Task: estimate the OFR2 result for Sb6SSe3Te5 (space group Cm) (remark: doubtful: the gap is so narrow that the bands may be inverted).
Answer: CBM effective mass 0.18 m₀

Task: estimate the r2SCAN result for neutral V_Si in ZrScSi (space group P4/nmm) (periodic cell with 24 atoms).
Answer: D(E) averaged from about 0.4 eV below to about 0.4 eV above EF 0.788 states/eV per atom

Q: What does LDA give for Bi_Pb in α-lead dioxide (1 of 8 replaced) (remark: doubtful: it includes the strain energy of another functional's geometry)?
A: The substitutional energy is 0.27 eV.

Q: What does r2SCAN give for Fe₈Si(101) surface (space group I4/mmm) (12.5 Å thin film) (remark: doubtful: this method may have relaxed the cell to another structure than the given one)?
A: The magnetic moment is 2.38 μB per atom.

Task: estimate the MACE-MPA-0 (machine-learned potential) result for ZrCu₄S₄ (space group I4̄2m).
Answer: ΔHf -0.62 eV/atom

Q: What does MS0 give for a neutral Sb vacancy (site 4 of 4) in In8PAs3Sb4 (space group Pm) (32-atom cell) (remark: doubtful)?
A: The net spin magnetic moment per cell is 0.407 μ_B and the largest on-site spin moment is 0.044 μ_B.

Q: What does r2SCAN give for Ag_Ni (site 2 of 7) in Ni₇CoGe₄ (space group Pm) (1 of 14 replaced)?
A: The unit-cell edge length a is 5.146 Å, the lattice constant b is 3.803 Å, the c-axis lattice parameter is 7.267 Å, the average distance from the impurity site to the 13 nearest atoms is 2.681 Å and the relative change in volume per atom is 2.983 %.

Task: estimate the rVV10 result for a sheet of digallium pentatelluride (space group C2/m) (layer number N = 1).
Answer: electron affinity (EA) 4.23 eV

Task: estimate the HSE12s result for neutral V_Co (site 2 of 2) in AlNi₃Co₃Nb (space group Amm2) (periodic cell with 32 atoms).
Answer: D(E) averaged from about 0.4 eV below to about 0.4 eV above EF 0.305 states/eV per atom, spin polarization P close to the Fermi level -11.00 %, net spin magnetic moment per cell 23.27 μ_B and largest on-site spin moment 2.080 μ_B

Task: estimate the TM result for zinc orthovanadate (space group Cmce) (remark: doubtful: it includes the strain energy of another functional's geometry).
Answer: ΔHf -1.96 eV/atom

Q: What does N12 give for Tl₂RbF₇(100) surface (space group Cmmm) (3.4 Å thin film)?
A: The ionization potential is 8.81 eV.

Task: estimate the PET-OMat-S (machine-learned potential) result for Cu_Au (next to 7 Al) in Al₆Au₃Co (space group P3m1) (1 of 12 replaced).
Answer: substitutional energy 0.53 eV

Task: estimate the r²SCAN+SOC result for MoNbN₂ (space group Pmma).
Answer: D(E) averaged from about 0.4 eV below to about 0.4 eV above EF 0.416 states/eV per atom

Q: What does r2SCAN give for neutral V_In (site 5 of 5) in In₅AgNi₂Pd₂ (space group P3m1) (periodic cell with 30 atoms)?
A: The D(E) averaged from about 0.4 eV below to about 0.4 eV above EF is 0.489 states/eV per atom.

Task: estimate the HSE06 result for a sheet of Sn₂MoHfSe₈.
Answer: E_vac − EF 5.74 eV

Task: estimate the r2SCAN result for copper germanate(010) surface (space group P2₁/c) (6.8 Å thin film).
Answer: E_surf 1.09 J/m²